First-principles data

| crystal | space group | functional | formation energy from the elements [eV atom⁻¹] |
|---|---|---|---|
| TiSn2O4 | P42/mbc | DFT (r2SCAN) | -2.21 |